{"compound": "bare bixbyite Y2O3(111)", "system": "recoil ejection of O from the surface, single trajectory, O bonded to 4 Y atoms of the slab and 1.36 Å lower than the highest atom, given 11.09 eV of kinetic energy along the outward normal, 1.94 nm² supercell, T = 0 K", "method": "r2SCAN molecular dynamics", "upward displacement of the O atom at 42.55 fs [Å]": 3.55, "upward displacement of the O atom at 52.71 fs [Å]": 4.07, "upward displacement of the O atom at 63.98 fs [Å]": 4.59, "upward displacement of the O atom at 74.17 fs [Å]": 5.02}
{"compound": "initially bare cubic TaN(100), then modified (added O: 7.8 per nm²)", "system": "recoil ejection of O from the surface, individual trajectory of oxygen recoiling perpendicularly outward from the very top of the slab, initial kinetic energy 11.1 eV, 2 O–Ta bonds to the surface, 0 K, 0.77 nm² cell", "method": "r2SCAN molecular dynamics", "upward displacement of the O atom at 54.72 fs [Å]": 3.52}